rev-vdW-DF2 run on SiH₃N(CH₃)₂* → SiH₂N(CH₃)₂* + H* step on Si-terminated NiSi₂(111) at a N(CH₃)₂ precoverage of 3.5 nm⁻², 1.15 nm² surface supercell finished: Si-H bond length in the transition state (breaking bond) = 1.75 Å, magnitude of the imaginary frequency at the transition state in the rigid-slab approximation = 304 cm-1, net atomic Bader charges summed over the adsorbate in the transition state = -0.28 e, ZPVE correction to the forward barrier height = -0.06 eV